Calculated properties

NbW (001) (space group P2<sub>1</sub>/m), 5.3 Å slab | PBE | density of states within about 0.2 eV of the Fermi level: 1.115 states/eV per atom
LaPd2Ge2 (space group I4/mmm) | PBEsol | density of states within about 0.2 eV of the Fermi level: 0.568 states/eV per atom